Task: estimate the SevenNet-0 (machine-learned potential) result for tetragonal intermetallic Cu4InAu3Sn4 (I-42m).
Answer: shear modulus (Hill average) 12.24 GPa, Young's modulus (Hill average) 34.91 GPa, highest zone-centre vibration of the computed cell 184.2 cm⁻¹, energy of mixing from CuInSn and CuAuSn in the P42/mmc structure 12.33 meV/atom, Poisson's ratio (Hill average) 0.426 and longitudinal speed of sound in a polycrystal 3.120 km/s

Task: estimate the MACE-MPA-0 (machine-learned potential) result for K2TlPO4 (Imm2).
Answer: shear modulus (Hill average) 11.66 GPa, Young's modulus (Hill average) 31.21 GPa, Poisson's ratio (Hill average) 0.338, longitudinal speed of sound in a polycrystal 3.328 km/s, transverse speed of sound in a polycrystal 1.646 km/s and elastic Debye temperature 209.1 K

Q: What does SevenNet-0 (machine-learned potential) give for trigonal cesium lithium zirconium fluoride (CsLiZrF6) (P312)?
A: The shear modulus (Hill average) is 9.51 GPa, the Young's modulus (Hill average) is 24.88 GPa, the elastic constant C11 is 40.26 GPa, the elastic constant C12 is 18.41 GPa, the elastic constant C13 is 13.22 GPa and the elastic constant C33 is 28.29 GPa.

Q: What does vdW-DF2 give for cubic yttrium tin antimonide (Y3SnSb4) (Pm-3m) (remark: doubtful)?
A: The shear modulus (Hill average) is 25.73 GPa, the Young's modulus (Hill average) is 65.61 GPa, the Poisson's ratio (Hill average) is 0.275, the longitudinal speed of sound in a polycrystal is 3.886 km/s, the transverse speed of sound in a polycrystal is 2.165 km/s and the elastic Debye temperature is 223.8 K.

Q: What does PET-OMAD-S (machine-learned potential) give for trigonal zirconium vanadium indium carbide (ZrVInC) (P-3m1)?
A: The shear modulus (Hill average) is 77.18 GPa, the Young's modulus (Hill average) is 192.2 GPa, the elastic constant C11 is 229.8 GPa, the elastic constant C12 is 73.30 GPa, the elastic constant C13 is 75.89 GPa and the elastic constant C33 is 222.7 GPa.

Task: estimate the MACE-MPA-0 (machine-learned potential) result for Ba2Au3 (R-3m).
Answer: shear modulus (Hill average) 13.10 GPa, Young's modulus (Hill average) 34.53 GPa, elastic constant C11 56.91 GPa, elastic constant C12 35.68 GPa, elastic constant C13 19.31 GPa and elastic constant C33 37.01 GPa

Task: estimate the MACE-MPA-0 (machine-learned potential) result for triclinic Na2CdZn3AlGaTe8 (P1).
Answer: shear modulus (Hill average) 11.09 GPa, Young's modulus (Hill average) 29.61 GPa, Poisson's ratio (Hill average) 0.335, longitudinal speed of sound in a polycrystal 3.130 km/s, transverse speed of sound in a polycrystal 1.558 km/s and elastic Debye temperature 161.5 K

Task: estimate the SevenNet-0 (machine-learned potential) result for tetragonal intermetallic Ti2RhAl8 (P4/mmm).
Answer: shear modulus (Hill average) 21.18 GPa, Young's modulus (Hill average) 59.57 GPa, elastic constant C11 139.1 GPa, elastic constant C12 76.84 GPa, elastic constant C13 95.91 GPa and elastic constant C33 141.2 GPa

Task: estimate the r2SCAN+D3(BJ) result for triclinic CuAgS4O10 (P-1) (remark: doubtful: it relaxed to a cell whose proportions differ from the given one's by over 8%).
Answer: shear modulus (Hill average) 4.76 GPa, Young's modulus (Hill average) 13.05 GPa and Poisson's ratio (Hill average) 0.369

Q: What does PET-OMAD-S (machine-learned potential) give for tetragonal intermetallic Ru3Al5 (I4mm)?
A: The shear modulus (Hill average) is 76.50 GPa, the Young's modulus (Hill average) is 196.5 GPa, the Poisson's ratio (Hill average) is 0.284, the longitudinal speed of sound in a polycrystal is 6.249 km/s, the transverse speed of sound in a polycrystal is 3.430 km/s and the elastic Debye temperature is 472.5 K.

Q: What does DFT-LDA give for tetragonal calcium tin sulfide (CaSn2S3) (I4/mmm)?
A: The shear modulus (Hill average) is 34.55 GPa, the Young's modulus (Hill average) is 88.20 GPa, the elastic constant C11 is 116.0 GPa, the elastic constant C12 is 64.87 GPa, the elastic constant C13 is 18.31 GPa and the elastic constant C33 is 157.0 GPa.

Task: estimate the GGA-PBEsol result for cubic magnesium zirconium oxide (Mg6ZrO8) (Fm-3m).
Answer: shear modulus (Hill average) 93.03 GPa, Young's modulus (Hill average) 226.1 GPa, elastic constant C11 221.7 GPa, elastic constant C12 87.70 GPa and elastic constant C44 115.9 GPa